Calculated properties

wurtzite GaN (P63mc), Fe on Ga's site next to interstitial Be, charge +1, spin 2, about Cs symmetry, nucleus: Ga with 4 N at 1.92 to 1.96 Å, 2.98 Å from the atom with the most spin, mean of 2 alike; PBEsol on HSE06 geometries (remark: the isotropic part lacks core polarization); A_iso(⁶⁹Ga): 11.1 MHz; ⁶⁹Ga anisotropic hyperfine parameter b (A∥ = a + 2b): 1.14 MHz
zinc-blende GaP (F-43m), Ga on P's site, charge -1, spin 1/2, about Cs symmetry, nucleus: Ga with 4 P at 2.36 Å, 6.01 Å from the atom with the most spin, mean of 2 alike; r2SCAN on HSE06 geometries (remark: the isotropic part lacks core polarization; in a test radical the isotropic part was over 25% off the all-electron value); A_iso(⁶⁹Ga): 48.0 MHz; ⁶⁹Ga anisotropic hyperfine parameter b (A∥ = a + 2b): 5.83 MHz
beta-Ga2O3 (C2/m), F on O's site next to Fe on Ga's site, charge 0, spin 2, on the O site with 3 Ga at a mean 1.91 Å and the Ga site with 6 O at a mean 2.00 Å, about C1 symmetry, nucleus: Ga with 4 O at 1.81 to 1.86 Å, 3.37 Å from the atom with the most spin; DD-PBE0 on HSE06 geometries (remark: the isotropic part lacks core polarization); A_iso(⁶⁹Ga): 9.76 MHz; ⁶⁹Ga anisotropic hyperfine parameter b (A∥ = a + 2b): 0.69 MHz
zinc-blende GaAs (F-43m), As on Ga's site next to Te on As's site, charge 0, spin 1/2, about C3v symmetry, nucleus: Ga with 4 As at 2.45 to 2.46 Å, 3.18 Å from the atom with the most spin, mean of 3 alike; HSE06 hybrid DFT (remark: rough, as it's sensitive to the k-mesh; the isotropic part lacks core polarization); A_iso(⁶⁹Ga): -13.6 MHz; ⁶⁹Ga anisotropic hyperfine parameter b (A∥ = a + 2b): -1.48 MHz
4H-SiC, defect pair of Cl incorporated on the C sublattice and Ga incorporated on the Si sublattice, 4H polytype, charge +1, spin 1/2, on the hexagonal site of C and the hexagonal site of Si, about Cs symmetry, nucleus: Ga with 3 C at 1.93 Å and 1 Cl at 2.36 Å, part of the defect, 3.9 Å from the atom with the most spin; HSE06 hybrid DFT (remark: rough, as it's sensitive to the k-mesh; the isotropic part lacks core polarization); A_iso(⁶⁹Ga): 4.71 MHz; ⁶⁹Ga anisotropic hyperfine parameter b (A∥ = a + 2b): 0.13 MHz
wurtzite AlN (P63mc), B on Al's site next to Ga on Al's site, charge +1, spin 1/2, about C1 symmetry, nucleus: Ga with 4 N at 1.93 to 2.04 Å, part of the defect, 3.74 Å from the atom with the most spin; PBEsol on HSE06 geometries (remark: the isotropic part lacks core polarization); A_iso(⁶⁹Ga): -2.24 MHz; ⁶⁹Ga anisotropic hyperfine parameter b (A∥ = a + 2b): 0.26 MHz
θ-Al2O3 (C2/m), defect pair of Ga incorporated on the Al sublattice and an O-site vacancy, charge +1, spin 1/2, on the Al site with 4 O at a mean 1.77 Å and the O site with 3 Al at a mean 1.83 Å, about Cs symmetry, nucleus: Ga with 3 O at 1.83 to 1.87 Å, part of the defect and with the most spin; DD-PBE0 on HSE06 geometries (remark: this charge is never the stable one; the isotropic part lacks core polarization); A_iso(⁶⁹Ga): 2281 MHz; ⁶⁹Ga anisotropic hyperfine parameter b (A∥ = a + 2b): 88.0 MHz